DFT results

According to HSE06 on r²SCAN geometries, vacancy-mediated migration of Si in hexagonal NV (P-6m2) (on the V sublattice, in a pair with one V vacancy) (remark: not checked against measurements; a structure wasn't relaxed in its final electronic state; a hybrid on so coarse a k-mesh is unreliable in a metal; activation energies built on it missed their lab check) has a migration energy in the (001) plane of 2.49 eV.
According to optB86b-vdW on r²SCAN geometries, vacancy-mediated migration of Ga in hexagonal Zr (P63/mmc) (substitutional on the Zr site, paired with V_Zr) (remark: not checked against measurements) has a migration energy in the (001) plane of 0.89 eV, an upper bound on the migration barrier for three-dimensional diffusion of 0.98 eV, an energy of the highest solute–vacancy exchange transition state above the lowest-energy solute–vacancy pair of 0.89 eV and a solute–vacancy binding enthalpy at 0 K (positive when the pair is bound) of 0.04 eV.
According to DFT (r2SCAN), vacancy-mediated migration of Na in tetragonal Al3Ru2 (I4/mmm) (substitutional on the Ru site, paired with V_Ru) (remark: not checked against measurements; an upper bound; activation energies built on it missed their lab check) has a migration energy in the (001) plane of 3.48 eV, an upper bound on the migration barrier for three-dimensional diffusion of 6.79 eV and an energy of the highest solute–vacancy exchange transition state above the lowest-energy solute–vacancy pair of 1.69 eV.
At the PBEsol on r²SCAN geometries level, vacancy-mediated migration of Mg in tetragonal IrO2 (P42/mnm) (substitutional on the Ir site, paired with V_Ir) (remark: not checked against measurements; a structure wasn't relaxed in its final electronic state; activation energies built on it missed their lab check) shows a migration energy along [1-10] of 5.01 eV, an upper bound on the migration barrier for three-dimensional diffusion of 5.11 eV and an energy of the highest solute–vacancy exchange transition state above the lowest-energy solute–vacancy pair of 3.06 eV.
At the DFT (r2SCAN) level, W_Si–V_Si defect complex in tetragonal Si2W (I4/mmm) (remark: this method missed its lab check on diffusion in compounds; uses lower magnetic states in which it wasn't relaxed) shows an in-plane migration energy E_m (⊥ c) of 1.24 eV.
At the optB86b-vdW on r²SCAN geometries level, vacancy-mediated migration of Li in cubic Ni3Si (Pm-3m) (substitutional on the Ni site, paired with V_Ni) (remark: not checked against measurements; an upper bound; activation energies built on it missed their lab check) shows a migration barrier in all three dimensions of 0.91 eV and an energy of the highest solute–vacancy exchange transition state above the lowest-energy solute–vacancy pair of 0.45 eV.
According to DFT (r2SCAN), Zn_i migration in cubic RuSi (Pm-3m) (remark: not checked against measurements) has a migration barrier in all three dimensions of 0.94 eV and a solution energy at the highest saddle point, relative to bulk Zn of 7.52 eV.
According to RPBE on r²SCAN geometries, Sb migration by the interstitial mechanism in TaN (P-6m2) (remark: not checked against measurements) has a migration energy in the (001) plane of 4.55 eV, an upper bound on the migration barrier for three-dimensional diffusion of 5.99 eV, a solution energy at the highest saddle point, relative to bulk Sb of 18.36 eV, an energy of the true interstitial relative to the lowest-energy configuration, in which it occupies a host site of 2.78 eV and an E_m for the direct interstitial mechanism, solute never residing on a host site of 2.35 eV.